{"formula": "hexagonal Ti4ZnC2S", "sg": "P-6m2", "xc": "SG4", "atomic volume [Å^3/atom]": 12.8}
{"formula": "tetragonal CuInSiS4", "sg": "I-4", "case": "-1% (001) biaxial strain", "xc": "revM06", "calculated smallest direct gap [eV]": 4.556}
{"formula": "triclinic PbCuAgGeS3Se", "sg": "P1", "xc": "r2SCAN meta-GGA", "calculated bandgap energy [eV]": 1.45}
{"formula": "cubic ScRhFeCd", "sg": "F-43m", "xc": "r2SCAN+rVV10", "formation energy [eV/atom]": -0.16}
{"formula": "rhombohedral PtNi", "sg": "R-3m", "case": "-1% (11-20) biaxial strain", "xc": "r2SCAN meta-GGA", "remark": "without LO-TO splitting", "highest-frequency Γ mode without LO–TO splitting [cm-1]": 244}
{"formula": "tetragonal TaW3", "sg": "P4/nmm", "xc": "r2SCAN meta-GGA", "ρ_ph(300 K) in the ab plane [μΩ·cm]": 4.247, "ρ_ph(300 K) along c [μΩ·cm]": 5.463, "electron-phonon coupling parameter": 0.230, "electron mean free path at room temperature [nm]": 28.57}
{"formula": "NaCl-type strontium monoxide", "case": "uniaxially strained by +1% along [110], zero transverse strain", "xc": "rigid-ion Morse (force field)", "strain energy E_s [meV atom⁻¹]": 0.667, "uniaxial stress (tension positive) [GPa]": 1.243}
{"formula": "monoclinic SnPtS2Se2", "sg": "C2/m", "case": "-1.6% [001] uniaxial strain", "xc": "HSE06+D3(BJ)", "atomic volume [Å^3/atom]": 21.6}
{"formula": "orthorhombic Mn2Co3Al", "sg": "Cmmm", "xc": "HSE06 hybrid DFT", "remark": "doubtful; without LO-TO splitting", "highest-frequency Γ mode without LO–TO splitting [cm-1]": 325}
{"formula": "orthorhombic discandium trisulfide (Sc2S3)", "sg": "Fddd", "xc": "r2SCAN meta-GGA", "calculated smallest direct gap [eV]": 1.410, "expt.": "band gap = 2.78 eV"}
{"formula": "orthorhombic Mg2LaYZn4In2", "sg": "C222", "xc": "PET-OMat-S (machine-learned potential)", "atomic volume [Å^3/atom]": 22.1}
{"formula": "orthorhombic Mg2ZnIn", "sg": "Cmmm", "case": "constrained to the Mg2AuIn lattice", "xc": "HSE06 hybrid DFT", "electronic density of states near the Fermi level (within about 0.2 eV) [states/eV per atom]": 0.340}
{"formula": "tetragonal W8Hg", "sg": "I4/mmm", "xc": "SG4", "atomic volume [Å^3/atom]": 16.2}
{"formula": "monoclinic Zr2CoSi2", "sg": "C2/m", "case": "+1.6% [010] uniaxial strain", "xc": "GGA-PBEsol", "softest optical mode frequency at q = 0 (negative if unstable) [cm-1]": 120.6}
{"formula": "CaAl2S4", "sg": "R-3m", "case": "+3% shear strain between [1-100] and [0001]", "xc": "r2SCAN+D3(BJ)", "softest optical mode frequency at q = 0 (negative if unstable) [cm-1]": 55.88}
{"formula": "Ca2LaSe3", "sg": "C2/m", "xc": "r2SCAN meta-GGA", "atomic volume [Å^3/atom]": 26.9}